First-principles data

| Compound | Symmetry | Case | Method | Remark | Ballistic conductance per area (across the (001) plane) [×10¹⁵ S/m²] | Ballistic conductance per area (across the (110) plane) [×10¹⁵ S/m²] | Ballistic conductance per area (across the (111) plane) [×10¹⁵ S/m²] |
|---|---|---|---|---|---|---|---|
| Heusler Ni2TiIn | - | r2SCAN structure | r2SCAN+SOC | the lattice has imaginary phonons at 295 K in one or more functionals | 0.656 | 0.725 | 0.774 |
| Mg3Pt2Al | Fd-3m | r2SCAN structure | r2SCAN | - | 0.404 | 0.422 | 0.409 |